First-principles data

EV93 gives monoclinic La₂Ni₂Ga(0 1 0) surface (space group C2/c, No. 15) (8.2 Å thick) an E_vac − E_F of 2.6 eV.
DFT (PBEsol) predicts that orthorhombic CaLa₂Pt₂PdSn₃(1 1 0) surface (space group Amm2, No. 38) (7.9 Å thick) has an E_vac − E_F of 3.1 eV.
hybrid DFT (HSE06) gives the (001) surface of Mn2Ni4Zn3 (space group C2/m) (22.1 Å film) (remark: doubtful) an E_vac − E_F of 4.0 eV.
hybrid DFT (HSE06) gives B35 FeGe(101̄1) surface (4.8 Å thick) an E_vac − E_F of 4.8 eV.
hybrid DFT (HSE06) gives the (100) surface of Sc2ZrAl5 (space group I4/mmm) (4.1 Å film) an E_vac − E_F of 3.8 eV.
HISS gives trigonal PdNiAuIn₂(112̄0) surface (space group P3m1, No. 156) (8.8 Å thick) an E_vac − E_F of 4.5 eV.
DFT-LDA predicts that orthorhombic TiTa₂Mo(0 1 0) surface (space group Immm, No. 71) (4.6 Å thick) has an E_vac − E_F of 4.7 eV.
r2SCAN+rVV10 gives the (010) surface of Ta3Nb2Fe (space group Cmmm) (13.5 Å film) an E_vac − E_F of 4.7 eV.
DFT (PBEsol) predicts that tetragonal Pd₈In(1 1 0) surface (space group I4/mmm, No. 139) (17.6 Å thick) has an E_vac − E_F of 5.1 eV.
vdW-DF3-opt2 predicts that rhombohedral Si₄C(112̄0) surface (space group R3̄m, No. 166) (5.2 Å thick) has an E_vac − E_F of 4.9 eV.
r2SCAN+D3(BJ) predicts that a sheet of HgIrCl6 (space group C2) (1 layer) has an E_vac − E_F of 7.1 eV.
vdW-DF3-opt2 gives monoclinic Rh₄NiZn(0 1 0) surface (space group C2/m, No. 12) (15.7 Å thick) an E_vac − E_F of 4.7 eV.
DFT (PBEsol) gives hexagonal Pd₆SiSb₂(101̄0) surface (space group P6̄2m, No. 189) (12.1 Å thick) an E_vac − E_F of 4.7 eV.
DFT (r2SCAN) gives the (11-20) surface of MgLaPdAg (space group R3m) (4.6 Å film) an E_vac − E_F of 3.0 eV.
DFT (r2SCAN) predicts that hexagonal Zr₂Ga(101̄0) surface (space group P6₃/mmc, No. 194) (8.3 Å thick) has an E_vac − E_F of 3.8 eV.
hybrid DFT (HSE06) predicts that rhombohedral AgSnBi(112̄0) surface (space group R3̄m, No. 166) (9.0 Å thick) has an E_vac − E_F of 4.5 eV.